{"compound": "AlAs", "space_group": "No. 216", "system": "S on As's site at the antiphase boundary on (110), after sliding sideways from the ideal structure, charge +1", "method": "r2SCAN", "distance between sulfur and its closest atom, for S on the site nearest the fault plane [angstrom]": 2.425, "distance between S and its closest neighboring atom, far from the fault [angstrom]": 2.475}
{"compound": "C dangling bond (three Si back bonds) near the interface of SiO2 with the polar faces of 4H-SiC", "system": "0.8 Å into the 4H-SiC from interface 2, the C face, (000-1), of 4H-SiC against SiO2, total charge +1, reaction: among the atoms of C-H + H in a bond of the channel, a step that breaks C-H and Si-H and forms C-H and C-Si", "method": "r2SCAN", "remark": "one path at one site in one model; a more direct path may be much lower; the reactants have a lower arrangement; the products have a lower arrangement; only H's modes are counted; the same calculation in HSE06 missed its lab check", "ZPE correction to the forward barrier (H) [eV]": -0.121, "ΔE_ZPE‡ (forward, D) [eV]": -0.086, "zero-point shift of the backward barrier, protium [eV]": -0.100, "zero-point energy correction to the reverse barrier for deuterium [eV]": -0.071, "zero-point energy of the products minus that of the reactants, with hydrogen [eV]": -0.021, "zero-point energy contribution to ΔE of reaction, with deuterium [eV]": -0.015}
{"compound": "MoOCl4 adsorbate on a clean TiN(100) substrate", "system": "coverage 0.86 per nm², intact", "method": "rev-vdW-DF2", "remark": "the same calculation in r2SCAN+rVV10 missed its lab check; partly dissociated, with a bond stretched by over 18%", "adsorbate binding energy E_b (more negative = stronger binding) [eV]": -5.09}
{"compound": "gaseous CHF3⁻", "system": "doublet, in loosely held pieces, anion of: trifluoromethane", "method": "ωB97X-D3(BJ)", "remark": "the ion is at best metastable", "minimum Hirshfeld spin population on any F atom": 0.03, "most positive spin population of an individual fluorine atom from Hirshfeld analysis": 0.10}
{"compound": "gaseous ZrCl4(SMe2)⁻", "system": "doublet, anion of: tetrachloro(dimethyl sulfide)zirconium", "method": "ωB97X-D3(BJ)", "shortest Zr–Cl bond length (central atom to ligand) [angstrom]": 2.451, "longest center-to-ligand Zr–Cl distance [angstrom]": 2.467, "r(Zr-S) [angstrom]": 2.769, "smallest ∠(Cl–Zr–Cl) [°]": 97, "θ_max(Cl–Zr–Cl) [°]": 136, "smallest Cl–Zr–S bond angle [°]": 80}
{"compound": "reaction SiCl* → Cl* + Si* on Si-terminated hexagonal MoSi2(10-11)", "method": "harmonic transition-state theory on r2SCAN+rVV10//rev-vdW-DF2", "remark": "the same calculation in rev-vdW-DF2 missed its lab check on barriers", "lg(k_fwd/s⁻¹) at 200 °C": 3.7, "lg(k_fwd/s⁻¹) at 300 °C": 5.2, "lg(k_fwd/s⁻¹) at 400 °C": 6.3, "log10 of the backward rate constant in site⁻¹ s⁻¹ at 300 °C and unit coverages": 2.9}
{"compound": "gas-phase dissociation TeEtCl → TeEt + Cl", "method": "r2SCAN-D4//ωB97X-D3(BJ)", "remark": "not checked against measurements", "energy required to break the bond at T = 0 K [eV]": 2.68}
{"compound": "RhSn2", "space_group": "No. 64", "system": "r2SCAN structure, axes b < c < a", "method": "PBEsol", "ballistic conductance per unit area across the (111) plane [×10¹⁵ S/m²]": 0.374}
{"compound": "Si-O bond breaking by H3PO4 in the water-solvated Si(CH3)3-OSiH3 cluster model of a low-permittivity organosilicate", "system": "3 further explicit waters, etchant at 1 mol/L, direct path with no adduct", "method": "PBE0-D3(BJ)/SMD//B3LYP-D4", "remark": "this method missed its lab check; the change with temperature is unreliable", "log10 of the Eyring rate constant per bond (s⁻¹) at 80 °C and 1 M etchant": -4.2, "log10 of the Eyring rate constant per bond (s⁻¹) at 160 °C and 1 M etchant": -2.8}
{"compound": "a free-standing (100) film of 6 cation layers cut from antipolar orthorhombic (Pbca) Hf0.5Zr0.5O2", "system": "indexed on a 10.0 × 5.2 × 5.1 Å cell, Hf and Zr in alternate planes, at +1.5% biaxial strain, bare", "method": "r2SCAN+rVV10", "remark": "not checked against measurements", "in-plane σ_bulk parallel to the 5.14 Å cell edge at the same strain (σ > 0 in tension) [GPa]": 6.09, "in-plane stress σ orthogonal to the 5.14 Å cell vector (bulk reference at the same strain, + tensile, − compressive) [GPa]": 6.53, "magnitude of the in-plane shearing stress parallel to the cell's 5.14 Å side in a bulk crystal under identical strain [GPa]": 0.01, "surface stress component parallel to the 5.14 Å lattice vector (positive = tensile) [N/m]": -2.80, "surface stress perpendicular to the 5.14 Å cell edge (tensile positive) [N/m]": 0.05, "absolute in-plane shear surface stress parallel to the 5.14 Å cell edge [N/m]": 0.00}
{"compound": "Ga vacancy near the interface of Al2O3 on GaN(0001)", "system": "1.6 Å into the GaN from interface 2, the N face, (000-1), of GaN against Al2O3, at a site bonded to 4 N", "method": "HSE06", "remark": "one site in one model; the defect moves or rebonds away from this site; this method missed its lab check", "+2/-1 trap level above the valence band edge of amorphous Al2O3 [eV]": 2.92, "separation between the amorphous Al2O3 conduction-band edge and the +2/-1 trap level, E_C − E_t [eV]": 2.52}
{"compound": "second intermediate in the aqueous cleavage of the Si-N bond of Si(OH)3-NHSi(OH)3 (a cluster model of silicon nitride) by F⁻", "system": "3 further explicit waters, etchant at 1 mol/L, associative path; at this point: adduct", "method": "ωB97M-V/SMD//B3LYP-D4", "Si-N Wiberg bond order (bond to the leaving group)": 0.40, "q_IAO(central Si) [e]": 1.90, "IAO charge on the leaving N [e]": -0.97, "Wiberg bond order of the new Si–F bond": 0.51}
{"compound": "amorphous SiO2 with 4.1 OH per nm²", "system": "surface O atom (bonded to Si, and to Ga of the adsorbate; 0.6 Å below the adsorbate-free surface's top heavy atom; one of 2 alike) beside the adsorbed product of the step O-H* + (O)2GaEt* → (O)3Ga* + C2H6 (earlier: GaEt3 binds at O-H and loses Et as C2H6, then the grafted group loses Et as C2H6 to another O-H), coverage 0.69 per nm²", "method": "r2SCAN ΔSCF on r2SCAN+rVV10 geometries", "remark": "its lab check passed, but had no case like this; one small patch, and a learned potential made the glass; the surface is metastable, as it has a lower form; the product may have lower forms", "O 1s binding energy (referenced to the vacuum level of the adsorbate-free surface, calibrated to one measured line) [eV]": 537.91, "binding energy offset of the oxygen 1s photoemission peak from the substrate's own peak [eV]": -0.30, "O 1s XPS shift due to initial-state effects, measured from the substrate's own peak [eV]": 0.06, "core-hole screening contribution to the O 1s BE shift relative to the substrate signal [eV]": -0.36}
{"compound": "amorphous In-Ga-Zn oxide (In:Ga:Zn = 5:1:6)", "system": "O atom (bonded to 2 In and 2 Zn at 1.99 to 2.19 Å), defect-free, quenched sample 4", "method": "LAK on r2SCAN geometries", "remark": "such values missed their lab check; a learned potential made the glass", "¹⁷O quadrupolar coupling constant C_Q [MHz]": 2.78}
{"compound": "isolated slab with 8 metal-atom layers built from bulk P42/nmc ZrO2 in the (101) orientation", "system": "indexed on a 3.6 × 3.6 × 5.2 Å cell, in-plane lattice relaxed, with areas as cut, bare", "method": "r2SCAN+rVV10", "remark": "not checked against measurements", "average bond length d_avg of surface O coordinated to 3 metal atoms [angstrom]": 2.21, "mean Bader charge q_B of μ_3-O at the surface [e]": -1.34, "average bond length d_avg of surface O coordinated to 4 metal atoms [angstrom]": 2.20, "mean Bader charge q_B of μ_4-O at the surface [e]": -1.34}
{"compound": "Ir(111), with a quarter layer of O in fcc hollows (2×2)", "system": "surface Ir atom (bonded to H and 9 Ir; 1.2 Å below the adsorbate-free surface's top heavy atom) beside reacted HCHO (split into CHO (on Ir and O) and H (on Ir)), coverage 0.98 per nm²", "method": "RPBE ΔSCF on r2SCAN+rVV10 geometries", "remark": "other products may be lower", "Ir 4f7/2 core-level binding energy relative to E_F (calibrated against one experimental peak) [eV]": 60.68, "binding energy offset of the iridium 4f7/2 photoemission peak from the substrate's own peak [eV]": -0.13}
{"compound": "TaN", "space_group": "No. 187", "system": "interstitial boron (B(i)) diffusion, at rest B takes a site of N and pushes that atom out, in the fastest direction, within the (001) plane", "method": "RPBE + harmonic transition-state theory on rescaled r2SCAN geometries and vibrations", "remark": "not checked against measurements; the path seems to pass a lower site, so the real barrier is higher; most of the impurity would be trapped at vacancies, so a measured diffusivity would be lower; reaching this path from the most stable site may cost more", "log₁₀[D(100 °C)/(m² s⁻¹)]": -15.1, "log₁₀[D(400 °C)/(m² s⁻¹)]": -11.4, "log₁₀[D(800 °C)/(m² s⁻¹)]": -9.7, "diffusion activation energy Q (from the slope of the Arrhenius plot at 400 °C) [eV]": 0.62, "log10 D_0 (D_0 in m²/s, T = 400 °C)": -6.8}
{"compound": "Hf0.5Zr0.5O2:Si (6.25 cat%) in the monoclinic P21/c phase", "system": "clamped to the polar phase's (001) plane at -2% biaxial strain, in its own lowest orientation, one quasi-random Hf15Zr15Si2O64 cell", "method": "r2SCAN+rVV10", "remark": "the monoclinic phase is strongly distorted", "volume per cation site [Å³]": 34.02, "mean in-plane stress (tensile positive) [GPa]": -4.1}
{"compound": "the gas-phase reaction Te(iPr)2 + H2O → Te(iPr)(OH) + C3H8", "method": "transition-state theory on CCSD(T)//PBE0-D3(BJ)", "remark": "not checked against measurements; the barrier from the reactants' complex may be much higher", "log10 of the rate per molecule in s⁻¹ at a co-reactant partial pressure of 100 Pa and 200 °C": -25.4, "log10 of the rate per molecule in s⁻¹ at a co-reactant partial pressure of 100 Pa and 300 °C": -20.4, "log10 of the rate per molecule in s⁻¹ at a co-reactant partial pressure of 100 Pa and 400 °C": -17.0}
{"compound": "Na2Au", "space_group": "No. 140", "system": "r2SCAN structure", "method": "LAK + Boltzmann transport with a constant mean free path", "remark": "the same calculation in r2SCAN missed its lab check; so anisotropic that a polycrystal's value can lie far from the mean", "apparent carrier concentration from the magnitude of the mean Hall coefficient at 295 K [×10²² cm⁻³]": 3.15, "Hall-effect mobility at 295 K per nm of carrier mean free path [cm² V⁻¹ s⁻¹]": 1.26}
{"compound": "hydrogenated silicon nitride glass (SiN:H, H atomic fraction 20%) represented by Si44N62H26", "system": "one CH4 molecule, at one cell's bottleneck, in a ring of 6 Si and 6 N atoms, centred 0.89 Å from the nearest atom of the undisturbed glass, closest contact H to N 1.86 Å", "method": "transition-state theory on r2SCAN+rVV10", "remark": "not checked against measurements; the glass is a bond-switching model; uncertain by an order of magnitude or more; a real film may be far more permeable", "common logarithm of that cell's permeation coefficient in mol/(m s Pa) for a dilute gas at 25 °C": -94.1, "common logarithm of that cell's permeation coefficient in mol/(m s Pa) for a dilute gas at 200 °C": -65.1, "common logarithm of that cell's permeation coefficient in mol/(m s Pa) for a dilute gas at 400 °C": -50.3}
{"compound": "Ru(0001) + (2×2)-O_hcp at θ = 1/4", "system": "reaction Ru(EtCp)2 → C14H17Ru* + H* (by C-H scission, with the H going to the surface's O; Ru(EtCp)2 = bis(ethylcyclopentadienyl)ruthenium), 1.01 nm² cell, gas at 10 Pa", "method": "transition-state theory on optB88-vdW//r2SCAN+rVV10", "remark": "r2SCAN+rVV10 missed its lab check on sticking probabilities; a higher saddle may lie on the way; crowded by its periodic images; the saddle covers only part of the step; with estimated vibrations", "log10(k/s⁻¹) from the adsorbed state at 250 °C": 7.6}
{"compound": "Cu", "space_group": "No. 225", "system": "step along [001] on the (110) surface, unreconstructed, one layer high, from the vicinal (650) surface with terraces 13.9 Å wide", "method": "PBEsol", "E_step(unrelaxed) − E_step(relaxed) per step period [meV]": 6, "number of extra broken bonds per step period relative to the terraces (3.03 Å cutoff)": 1, "repeat distance along the step [angstrom]": 3.57, "height of the surface step [angstrom]": 1.26}
{"compound": "Al-for-Hf substitution at the (110)-plane 180° ferroelectric domain wall in o-phase (Pca2_1) Hf0.5Zr0.5O2", "system": "with the tetragonal pattern reversed and the polar layers in register, cations ordered in planes that alternate along c, charge -1, defect at (0.5, 0.5, 0) of the non-polar parent's cell, one defect per 74 Å² of wall, wall moving with oxygen crossing the cation plane", "method": "HSE06 on r2SCAN+rVV10 geometries", "remark": "not checked against measurements; depends on the cell's width", "total barrier to moving the same area of domain wall with no defect present [eV]": 0.283}
{"compound": "the reaction SiI* → I* + Si* on Si-terminated tetragonal WSi2(112)", "method": "harmonic transition-state theory on RPBE//rev-vdW-DF2", "lg(k_fwd/s⁻¹) at 200 °C": 11.3, "lg(k_fwd/s⁻¹) at 300 °C": 11.5, "lg(k_fwd/s⁻¹) at 400 °C": 11.6, "log10 of the backward rate constant in site⁻¹ s⁻¹ at 300 °C and unit coverages": 6.2}
{"compound": "TaC", "space_group": "No. 225", "system": "randomly placed S atoms on C sites, 2.9 per 100 lattice sites, or 6% of the C sites, atoms at rest, averaged over directions", "method": "LDA + Kubo-Greenwood on PBEsol geometries", "remark": "not checked against measurements", "residual resistivity ρ_0 [μΩ·cm]": 29.7, "residual resistivity per unit defect concentration [μΩ cm per % of sites]": 10}
{"compound": "first intermediate in the aqueous cleavage of the Si-H bond of SiH2(GeH3)-H (a cluster model of SiGe) by OH⁻", "system": "3 further explicit waters, etchant at 1 mol/L, associative path; at this point: adduct", "method": "ωB97M-V/SMD//B3LYP-D4", "Si-H Wiberg bond order (bond to the leaving group)": 0.90, "q_IAO(central Si) [e]": 0.76, "IAO charge on the leaving H [e]": -0.19, "Wiberg bond order of the new Si–O bond": 0.46}
{"compound": "HCN adsorbed on Al-terminated γ-TiAl(110)", "method": "rev-vdW-DF2", "remark": "this method missed its lab check on binding energies", "free energy of adsorption with harmonic vibrational contributions at 200 °C and 10 Pa [eV]": -1.28, "free energy of adsorption with harmonic vibrational contributions at 300 °C and 10 Pa [eV]": -1.03, "free energy of adsorption with harmonic vibrational contributions at 400 °C and 10 Pa [eV]": -0.77}
{"compound": "an N dangling bond (backed by three Ga) near the interface of Al2SiO5 on GaN(0001)", "system": "1.0 Å into the GaN from interface 2, the N face, (000-1), of GaN against Al2SiO5, total charge 0, reaction: N• + H2 → N-H + H", "method": "RPBE", "remark": "one path at one site in one model; not checked against measurements", "barrier for the forward reaction [eV]": 0.22, "reverse reaction barrier [eV]": 0.53, "reaction energy (negative = exothermic) [eV]": -0.30}
{"compound": "amorphous Al2O3 with 7.2 OH/nm²", "system": "reaction C4H11O3Si* + H* → C4H10 + H2O3Si* at a full inhibitor layer of butyltrihydroxysilane (bound by Si(nBu)(OH)3 + OH* → SiC4H11O3* + H2O; 3.6 per nm²), 1.11 nm² cell", "method": "transition-state theory on ωB97M-V//r2SCAN+rVV10", "remark": "r2SCAN+rVV10 missed its lab check on layers' densities and losses; a higher saddle may lie on the way; one patch of a glass that a learned potential made; the slab has a lower form", "log10 of the net rate per site in s⁻¹ at 150 °C, ignoring competing reactions": -11.1, "log10 of the net rate per site in s⁻¹ at 250 °C, ignoring competing reactions": -6.5, "log10 of the net rate per site in s⁻¹ at 350 °C, ignoring competing reactions": -3.4, "log10 of the net rate per site in s⁻¹ at 450 °C, ignoring competing reactions": -1.2}
{"compound": "interfacial Cl at coincident Ru(0001)/3C-SiC(111) (Si-terminated)", "system": "one solute atom per 0.76 nm², matched at 4:3 surface cells, rotated by 30°, SiC strained by 1.4% and 1.4%", "method": "r2SCAN", "remark": "not checked against measurements; an idealized interface, with no sites tried inside the SiC", "segregation energy at the preferred site with respect to the substitutional position in bulk Ru (negative = exothermic) [eV]": -2.01}
{"compound": "S_Ni at the Σ3 (111)[1-10] STGB in CsCl-type NiAl", "system": "one solute atom per 0.57 nm²", "method": "PBEsol", "remark": "not checked against measurements", "solute binding energy at the most stable site relative to a substitutional site in bulk NiAl, negative if bound [eV]": -1.36}